crystal, symmetry, system, functional, remark, result
interstitial B at the coincidence interface of Al-terminated θ-CuAl2(001) with TiN(001), -, "one solute atom per 0.72 nm², matched at 1:4 surface cells, rotated by 0°, TiN strained by 0.3% and 0.3%", DFT (r2SCAN), "not checked against measurements; an idealized interface, with no sites tried inside the TiN", "ΔEFS of an interstitial solute, bulk CuAl2 site to CuAl2 fracture surface (negative if bound) -0.03 eV"
W(CO)5* → W(CO)4* + CO* on Si-terminated tetragonal WSi2(112), -, -, optB88-vdW//rev-vdW-DF2, this method puts whole depositions too far uphill, ΔE_rxn (species adsorbed separately) -0.27 eV
BaZn2, C2/c, "r2SCAN structure, axes c < b < a", PBEsol + Boltzmann transport with a constant mean free path, the same calculation in r2SCAN missed its lab check; in the main functional it relaxed into a higher symmetry; the mean Hall coefficient's sign depends on the scattering that is assumed, "orientation-averaged normal Hall coefficient at 295 K (low field, negative for n-type conduction) -1.79 ×10⁻¹⁰ m³/C"
gaseous (CH2SiH3)2, -, "name: 1,4-disilabutane", r2SCAN-D4//ωB97X-D3(BJ), -, adiabatic IP 8.88 eV
Si on C's site near the interface of SiO2 on 4H-SiC(11-20), -, "3.7 Å into the 4H-SiC from interface 2, at a site bonded to 4 Si", DFT (r2SCAN), one site in one model; shallow levels aren't counted; includes a wider rearrangement of the stack; its depth differs with its charge, favored charge state with the Fermi energy at the 4H-SiC VBM 4 e; stable charge q for a Fermi energy at the 4H-SiC conduction-band edge 0.00 e
baddeleyite-type HfO2, -, "C-for-Hf substitution, charge -4, C relaxed off the site, like an interstitial beside a vacancy, no free-carrier scattering, 1e20 defects/cm³, averaged over directions", r2SCAN + T-matrix and Boltzmann transport, this method missed its lab check on dopants that give free carriers; the defect's scattering is probably a little low; the host's anharmonic force constants fit less well than usual, lattice thermal conductivity κL at room temperature including only the force-constant perturbation of the defect 7.92 W/(m K)
wurtzite GaN with Ca on 4.17% of the cation sites and Si on 4.17% of the cation sites, -, "stress-free, one quasi-random Ga44Ca2Si2N48 cell", r2SCAN+rVV10, -, "cell volume normalized per cation site 22.84 Å3; axial ratio 1.627; mean dimensionless internal parameter, u 0.3770"
amorphous InGaO_x (In/Ga = 1/5), -, "Ga atom (bonded to 5 O; to 6 O without the defect; 2.17 Å from the defect) at an O vacancy (charge +2; the missing O was bonded to 3 Ga; nearest metals Ga at 1.7 Å, Ga at 2.1 Å, Ga at 2.2 Å, Ga at 2.4 Å and Ga at 3.2 Å)", DFT (r2SCAN), such values missed their lab check; a learned potential made the glass, ⁷¹Ga quadrupole coupling C_Q (eQV_zz/h) 21.9 MHz; asymmetry parameter of the nuclear quadrupole interaction 0.34
bare TiN(100), -, "Zr atom (bonded to 4 N, and to N of the surface) of intact adsorbed Zr(NMe2)4, coverage 0.86 per nm²", r2SCAN on r2SCAN+rVV10 geometries, -, ground-state Bader charge of Zr 2.25 e; q_Bader(Zr) with the core hole (hole charge included) 1.91 e; core-hole-induced increase in the adsorbate's Bader electron count (overestimates CT) 1.10
amorphous Ta2O5 with 4.7 OH/nm², -, "reaction O-H* + Hf(OtBu)4 → O-Hf(OtBu)3* + tBuOH (Hf(OtBu)4 = tetrakis(tert-butoxo)hafnium), 1.27 nm² cell", ωB97M-V//r2SCAN+rVV10, not checked against measurements; one patch of a glass that a learned potential made; the slab has a lower form, "ΔE, separated reactants → adsorbed products -2.44 eV; reaction energy to the fully separated products, referenced to the separated reactants -1.35 eV; reaction energy for desorption of the gaseous product 1.09 eV"
"SiH3OC(CH3)(CHC(CH3)(O))_ad → acac_ad + SiH3_ad on RuSi(110) (CsCl prototype, Ru/Si termination)", -, acac: acetylacetonate, optB88-vdW//rev-vdW-DF2, the same calculation in rev-vdW-DF2 missed its lab check; it probably has a faster way to split, transition-state energy referenced to the vapour-phase reactant -1.17 eV
pristine iridium (111) substrate, -, "O atom (bonded to N, and to Ir of the surface) of intact adsorbed N2O, coverage 0.98 per nm²", PBEsol ΔSCF on r2SCAN+rVV10 geometries, "not checked against measurements; at best metastable, as a reacted form is lower", O 1s CLS vs. N-bonded O in gas-phase N2O (WF of the adsorbate-free surface added) -5.55 eV
bilayer of a-SiO2 on top of a-InGaZnO4, -, "O vacancy with added H (charge +3; 6.3 Å into the amorphous InGaZnO4 from the interface; nearest its centre are H at 0.0 Å, O at 1.0 Å and O at 1.6 Å) in a stack", PBEsol on HSE06 geometries, atoms' shifts narrowly missed their lab check; one small model of the interface; includes a wider rearrangement of the stack; atoms move off their sites; the passivant doesn't stay bonded at the defect, defect-induced initial-state O 1s core-level shift for one atom 3.2 Å from the defect center 0.67 eV; initial-state O 1s BE shift due to the defect for the atom with the lower of 2 distinct values 3.5 Å from its center 0.45 eV; initial-state O 1s core-level shift (CLS) in binding energy due to the defect for a single atom at 3.5 Å from its centre (higher in value of 2 inequivalent sites there) 0.61 eV; defect-induced initial-state Zn 2p core-level shift for one atom 3.6 Å from the defect center 0.41 eV
amorphous InGaZnO_x (In/Ga/Zn molar ratio 5/1/3), -, "In atom (bonded to 6 O; to 5 O without the defect; 2.73 Å from the defect) at interstitial H (charge +1; as a hydroxyl; nearest metals Zn at 2.4 Å, In at 2.7 Å, Ga at 2.8 Å, In at 2.8 Å and Zn at 3.0 Å)", DFT (r2SCAN), "such values missed their lab check, which had only other elements; a learned potential made the glass", C_Q(¹¹⁵In) -206 MHz; asymmetry parameter of the nuclear quadrupole interaction 0.39
otherwise chlorine-terminated Si(001)-2×1 surface, -, "reaction GeH2(g) → GeH2* (addition to dangling bonds; the Ge atom bridges the two sites) at the two atoms of one dimer (bare Si and bare Si), 2.36 nm² cell", r2SCAN+rVV10, -, length of the new Ge-Si bond in the product (shorter of two) 2.37 Å; length of the new Ge-Si bond in the product (longer of two) 2.38 Å
electron-induced dipolar dissociation of gaseous TaF4(NH2) into F⁻ and TaF3(NH2)⁺, -, -, r2SCAN-D4//ωB97X-D3(BJ), not checked against measurements, minimum energy thermochemically required for the reaction at 0 K 9.73 eV
gaseous SeHEt⁻, -, "doublet, in loosely held pieces, anion of: ethylhydridoselenium", ωB97X-D3(BJ), the ion is at best metastable, shortest selenium–hydrogen distance 1.470 Å
"AlMe2(OiPr) adsorbed on Mo(110), with half a layer of O in threefold hollows (2×1)", -, "coverage 0.89 per nm², reacted: split into AlC4H10O (on Mo and O) and CH3 (on Mo), 1 Al-C bond opened", r2SCAN+rVV10, "not checked against measurements; counts from the monomer, though the vapour can be largely dimers; other products may be lower", E_ads for reactive adsorption from the gas phase (negative if exothermic) -3.25 eV
amorphous TiO2 with 4.1 OH/nm², -, "reaction butanal → butanal* (bound by its C and its O), 1.46 nm² cell", r2SCAN+rVV10, not checked against measurements; one patch of a glass that a learned potential made, "ΔE, separated reactants → adsorbed products -0.88 eV"
GaAl7N8, Cm, "Cl on N's site, an ordered alloy, on the 4b site with 3 Al + 1 Ga neighbours at a mean 1.90 Å", DFT (r2SCAN), -, QTAIM charge of the Cl atom with the defect in the +2 charge state -0.92 e; QTAIM charge of the Cl atom with the defect in the +1 charge state -0.95 e; QTAIM charge of the Cl atom with the defect in the 0 charge state -0.93 e
fully passivated Ge(100)-2×1 with one OH on each dimer atom along one side of the row and one H on each along the other, -, "band of the antisymmetric Hf-N stretch of N bonded to two C and Hf (mixed with the rock of CH3 bonded to N; one mode per cell) at the reacting site after the step O-H* + Hf(NMe2)4 → O-Hf(NMe2)3* + HNMe2, 1.3 nm² cell", DFT (PBEsol), not checked against measurements; the product may have lower forms, IR intensity per cell with the field normal to the surface 1.5 km/mol
gas-phase reaction Al(CH3CH(CH3)O)Cl2 → AlHCl2 + CH3C(CH3)O, -, -, transition-state theory on ωB97M(2)//PBE0-D3(BJ) with Lindemann falloff, the same calculation in ωB97M-V missed its lab check on main-group rates; the saddle lies below the separated products, log10 of the rate constant in s⁻¹ at 300 °C in 100 Pa of N2 1.7
Ni(PF3)4 on the Ni/Si-terminated NiSi(010) surface (b < a < c setting), -, -, r2SCAN+rVV10//rev-vdW-DF2, the same calculation in rev-vdW-DF2 missed its lab check; the surface itself rearranges, "adsorption energy, with more negative values meaning stronger binding -0.56 eV; formation energy relative to Ni(s), HF(g), PH3(g) and H2(g) -8.79 eV"
ring opening of Si(OH)2O(SiH2O)2 (a cluster model for strained SiO2) by HF in water at the Si–O bond of Si(OH)2-O, -, "3 further explicit waters, etchant at 1 mol/L, associative path", ωB97M-V/C-PCM//B3LYP-D4, this method missed its lab check, maximum Gibbs energy rise from the reactants or any minimum to a later transition state at 25 °C 62.8 kJ/mol; log10 of the per-bond transition state theory rate in s⁻¹ at 25 °C in 1 M etchant 1.8